{"compound": "a-InGaZnO4 at a low density of 4.75 g/cm³", "system": "In atom (with a share of the trapped electrons; neighbours O at 2.02, 2.20 and 2.24 Å; nearest metal In at 2.77 Å; 2.14 Å from the defect) at an O vacancy holding one H (charge -1; as H on metal; the missing O was bonded to 2 In and 1 Zn; nearest metals In at 2.1 Å, In at 2.1 Å, Zn at 2.2 Å, Zn at 2.7 Å and Zn at 3.6 Å)", "method": "r2SCAN ΔSCF", "remark": "not checked against measurements; a learned potential made the glass; metals trap two of the electrons, and in HSE06 such forms are almost never as stable as charge +1; without the cell's charged background, about 0.2 eV higher per unit of positive charge", "core-level In 3d binding-energy shift (relative to its element's mean in the defect-free film) [eV]": 0.00}